[r2SCAN] S at the Σ11 (113)[1-10] symmetric tilt grain boundary of fcc Ag, solute concentration at the boundary of 1 atom/0.70 nm² (remark: this method missed its lab check): segregation energy from a substitutional site in bulk Ag (negative if bound) (most stable site) = -0.09 eV